DFT results

Within DFT-r2SCAN, Mg-site Nb (Nb_Mg) in ordered Mg₀.₅Zn₀.₅O in #26 (ordered alloy) is found to have a Bader charge of the Nb atom (defect charge +3) of 2.73 e, a Bader charge of the Nb atom (defect charge +2) of 2.36 e and a Bader charge of the Nb atom (defect charge +1) of 2.26 e.